| formula | space group | case | functional | remark | result |
|---|---|---|---|---|---|
| CoRu₅Sc₆(001) surface | Immm | 13.4 Å thick layer | vdW-DF-cx | - | D(E) averaged from about 0.2 eV below to about 0.2 eV above E_F 0.736 states/eV per atom |
| In₅Ag | - | (010) thin film, slab thickness of about 13 Å | LDA | doubtful | D(E) averaged from about 0.2 eV below to about 0.2 eV above E_F 0.390 states/eV per atom |
| BaMg2Au | - | (001) film, about 13 Å thick (on the ordered crystal's own axes), with Li for the outermost Mg | r²SCAN | - | D(E) averaged from about 0.2 eV below to about 0.2 eV above E_F 0.602 states/eV per atom |
| Pd₇Pt₂(10-10) surface | P-62m | 19.7 Å thick layer | vdW-DF-cx | - | D(E) averaged from about 0.2 eV below to about 0.2 eV above E_F 2.084 states/eV per atom |
| ZnNb₄Ti₄(100) surface | I4/mmm | 18.7 Å thick layer | BEEF-vdW | - | D(E) averaged from about 0.2 eV below to about 0.2 eV above E_F 1.307 states/eV per atom |
| PdRh | - | (11-20) thin film, thickness ≈ 10 Å, Pt substituted for the outermost Pd | PBEsol | - | D(E) averaged from about 0.2 eV below to about 0.2 eV above E_F 1.744 states/eV per atom |
| Y4Ga2N | - | (001) film, about 15 Å thick (on the ordered crystal's own axes) | r²SCAN | - | D(E) averaged from about 0.2 eV below to about 0.2 eV above E_F 0.478 states/eV per atom |
| InTeS₂ | R-3m | - | BLYP | - | D(E) averaged from about 0.2 eV below to about 0.2 eV above E_F 0.362 states/eV per atom; average Fermi velocity 5.149 10⁵ m/s |